First-principles data

La2Au2Cu (C2/m) was studied in DFT-r2SCAN, where its electronic DOS in a window of about ±0.2 eV centered on the Fermi energy equals 0.738 states/eV per atom.
Within DFT-HSE06, hexagonal TaCoPd6 (P-6m2) (keeping the TaNbPd6 lattice) is found to have a calculated band-gap energy of 0.00 eV.
Within DFT-PBEsol, hexagonal LaIn2 (P6/mmm) is found to have a mean atomic volume of 27.0 Å^3/atom.
Within r2SCAN+rVV10, Ge2Ga2Se5 (P-3m1) is found to have a volumetric mass density of 5.744 g/cm^3, a ⟨d_NN⟩ of 2.629 Å, a lattice constant a of 3.802 Å, a lattice parameter c of 15.69 Å and a first-shell ⟨d⟩ at the Se site of 2.704 Å.
Within PET-OMat-S (machine-learned potential), CsRbMgFeH6 (P3m1) is found to have an elastic modulus C44 of 4.28 GPa, a Poisson's ratio (Hill) of 0.276, an isotropic aggregate V_P of 3.360 km/s, a polycrystalline shear wave velocity of 1.869 km/s and a Θ_D (elastic) of 244.3 K.
rhombohedral ZnLa2MnO6 (R-3) was studied in B3LYP, where its calculated band-gap energy equals 3.78 eV.
orthorhombic CaCd2O3 (Cmmm) was studied in DFT-PBEsol, where its formation energy per atom equals -1.43 eV atom⁻¹.
tetragonal Rb2MoOCl5 (I4mm) (under biaxial strain of +2% in the (110) plane) was studied in mBJ, where its magnetization M equals 0.11 Bohr magnetons per atom.
Within r2SCAN+D3(BJ), trigonal LaSnTe3 (P-31m) is found to have a formation energy per atom of -0.93 eV atom⁻¹.
Within DFT-PBEsol, trigonal HfW4Si3C8 (P3m1) is found to have a mean atomic volume of 12.1 Å^3/atom.
Within DFT-HSE06, trigonal MgCdZn4O6 (P3) (under biaxial strain of -1.5% in the (0001) plane) is found to have a calculated band-gap energy of 2.54 eV.
Al7P6Sb (Cm) was studied in PET-OMAD-S (machine-learned potential) (remark: without LO-TO splitting), where its maximum zone-center phonon frequency (no LO-TO splitting) equals 447 cm^-1.
orthorhombic CuC2N3 (Cmcm) was studied in rVV10 (remark: doubtful), where its hole conductivity effective mass (directional harmonic mean) equals 1.099 m_e.
cubic ZrMn4In (F-43m) (magnetic configuration: parallel) was studied in HSEsol, where its calculated band-gap energy equals 0.00 eV.
monoclinic Mn3SO8 (P2) was studied in SevenNet-l3i5 (machine-learned potential) (remark: not the ground state), where its frequency of the lowest Γ-point optical mode (negative values denote imaginary frequencies) equals 62.17 cm^-1.
Within PET-OMat-S (machine-learned potential), tetragonal SbPSe (P4/nmm) is found to have a frequency of the lowest Γ-point optical mode (negative values denote imaginary frequencies) of -279.5 cm^-1.